{"compound": "Ga₄GeSiS₄", "space_group": "R3m, no. 160", "method": "r2SCAN", "r2SCAN electronic dielectric constant": 6.77}
{"compound": "SrGeO3", "space_group": "Pm-3m", "method": "r2SCAN", "r2SCAN electronic dielectric constant": 4.25}
{"compound": "Cs₂AgBiCl₆ double perovskite", "method": "r2SCAN", "r2SCAN electronic dielectric constant": 3.88}
{"compound": "CsBS₂", "space_group": "I4/mcm, no. 140", "method": "r2SCAN", "r2SCAN electronic dielectric constant": 2.97}